At the SevenNet-l3i5 (machine-learned potential) level, Cs2PbSnIBr5 in Pmmm (remark: doubtful: the cell and its end members may not have kept one structure) shows a ΔE_mix vs. P4/mmm Cs2PbSnBr6 and P4/mmm Cs2PbSnI6 of 10.24 meV/atom.